DFT results

According to DFT (r2SCAN), a (010)-oriented surface of PdMgF<sub>4</sub> (Cmmm, no. 65) (10.0 Å slab) has a density of states within about 0.2 eV of the Fermi energy of 0.680 states/eV per atom. At the DFT (PBEsol) level, a (110)-oriented surface of CrWNb<sub>2</sub>C<sub>2</sub> (P4mm, no. 99) (4.4 Å slab) (remark: doubtful) shows a density of states within about 0.2 eV of the Fermi energy of 0.682 states/eV per atom. According to DFT (PBEsol), a (10-10)-oriented surface of SnNiMn (P6<sub>3</sub>/mmc, no. 194) (11.2 Å slab) has a density of states within about 0.2 eV of the Fermi energy of 0.756 states/eV per atom, a spin polarisation near the Fermi level of -35.90 % and a maximum atom-resolved spin moment of 3.451 Bohr magnetons. According to hybrid DFT (HSE06), a (10-10)-oriented surface of Ir<sub>5</sub>Cr (P-62m, no. 189) (16.2 Å slab) (remark: doubtful: the cells may be in different spin or electronic states, so their differences needn't come from the stated change) has a density of states within about 0.2 eV of the Fermi energy of 0.747 states/eV per atom. According to SOGGA, a (11-20)-oriented surface of GaZnAg<sub>2</sub>Sc<sub>4</sub> (R-3m, no. 166) (11.8 Å slab) has a density of states within about 0.2 eV of the Fermi energy of 1.000 states/eV per atom. According to DFT (PBEsol), a (11-20)-oriented surface of Fe<sub>2</sub>Si (P-3m1, no. 164) (3.9 Å slab) has a density of states within about 0.2 eV of the Fermi energy of 0.889 states/eV per atom, a spin polarisation near the Fermi level of -13.32 % and a maximum atom-resolved spin moment of 2.044 Bohr magnetons. At the N12 level, Cu<sub>3</sub>Si<sub>2</sub> (R-3m, no. 166) shows a density of states within about 0.2 eV of the Fermi energy of 0.262 states/eV per atom. According to DFT (PBEsol), Mo<sub>2</sub>WTa<sub>2</sub> (Fmm2, no. 42) has a density of states within about 0.2 eV of the Fermi energy of 0.551 states/eV per atom, a G<sub>VRH</sub> of 99.05 GPa, an aggregate Young's modulus Y (VRH) of 263.6 GPa, a Hill-averaged Poisson ratio of 0.330, a longitudinal sound speed in the polycrystalline material of 5.086 km/s and a polycrystalline transverse sound velocity of 2.560 km/s. At the r2SCAN+rVV10 level, a (010)-oriented surface of CoNbP (Pnma, no. 62) (5.4 Å slab) shows a density of states within about 0.2 eV of the Fermi energy of 0.914 states/eV per atom. At the DFT (PBEsol) level, a (110) film of SrLaAgIn (about 8 Å thick, with Ga for the outermost In) shows a density of states within about 0.2 eV of the Fermi energy of 0.789 states/eV per atom. According to hybrid DFT (HSE06), VNb<sub>3</sub>N<sub>4</sub> (P3m1, no. 156) has a density of states within about 0.2 eV of the Fermi energy of 0.234 states/eV per atom. At the r2SCAN+SOC level, the (001) surface of Pt2Cu (Cmcm) (3.9 Å film) shows a density of states within about 0.2 eV of the Fermi energy of 1.070 states/eV per atom.